{"compound": "Hf₃Se₄STe", "system": "2D form", "method": "r²SCAN", "remark": "doubtful: it includes the strain energy of another functional's geometry", "E_mix (reference: Hf₃Se₅Te and Hf₃S₅Te sheets of the same type) [meV/atom]": 0.763}